DFT results

Compound  Space group  Case  Functional  Cell volume per atom [Å³/atom]
rhombohedral Fe3Ga2Te2  No. 166  nonmagnetic calculation  r2SCAN  17.3
ZrNi2Cu3  Imm2  -  r2SCAN  12.8
Ti36Si24N  P4/m  no spin  r2SCAN  14.9
CsK(SH)(SeH)  P21/m  -  r2SCAN+rVV10  27.7